DFT results

With r2SCAN, we obtain for Y3Pd3Ga8 in C2/m an optical absorption per unit volume of a small spherical particle in water between 400 and 700 nm of 15 μm²/μm³ and an optical absorption per unit volume of a small spherical particle in water between 700 and 1350 nm of 4.0 μm²/μm³.
Calculations on tetragonal intermetallic ScMnAl5 in P4/mmm with r2SCAN yield an optical absorption per unit volume of a small spherical particle in water between 400 and 700 nm of 14 μm²/μm³ and an optical absorption per unit volume of a small spherical particle in water between 700 and 1350 nm of 4.6 μm²/μm³.